Calculated properties

Formula & System & Method & Remark & Result \\
\hline
fluorine-terminated silicon (111) with one Si-F bond per top-layer atom & etch step (*Si)SiF3 + HCl(g) → *SiH + SiClF3(g) (HCl breaking the last Si-Si back bond; once the site has reacted with 2 F2), 1.15 nm² cell & HSE06-D3(BJ)//r2SCAN+rVV10 & not checked against measurements; a better way to the gas may need less; an adsorbed atom starts beneath the surface; may include the relief of strain in an etched pit; other bonds change too; the product probably lies well above its usual form & desorption energy E_des of the volatile product 0.39 eV \\
hydroxylated α-cristobalite SiO₂(101) with 4.9 single silanols per nm² & reaction Ge-O-H* + Hf(NMe2)4 → Ge-O-Hf(NMe2)3* + HNMe2 (next cycle's ligand exchange; following O-H* + GeCl4 → O-GeCl3* + HCl and then O-GeCl3* + H2O → O-GeCl2(OH)* + HCl and then O-GeCl2(OH)* + H2O → O-GeCl(OH)2* + HCl and then O-GeCl(OH)2* + H2O → O-Ge(OH)3* + HCl; the grafted Ge is bonded to one O of the surface), 1.63 nm² cell & HSE06-D3(BJ)//r2SCAN+rVV10 & not checked against measurements; includes a rearrangement after desorption; other bonds change too & desorption energy of the gas-phase product -0.08 eV \\